formula & symmetry & case & functional & result \\
\hline
trigonal ordered Cd0.5Zn0.5S0.5Se0.5 & P3m1 & ε_[0001] = -3.6%, uniaxial & Stillinger-Weber (force field) & energy difference ΔE with respect to the unstrained lattice 10.08 meV atom⁻¹; axial stress under uniaxial loading (tensile positive) -3.763 GPa \\
Cl2 Co1 & - & 2D form, both in-plane lattice constants changed by +3.6% & PBE & magnetization M 1.0 Bohr magnetons per atom \\
rhombohedral In2 N1 P1 & R3m & - & r2SCAN & volume per atom 20 Å3/atom \\
PdAgCu2 & P4/mmm & - & revPBE & density of states within about 0.2 eV of the Fermi energy 0.284 states/eV per atom \\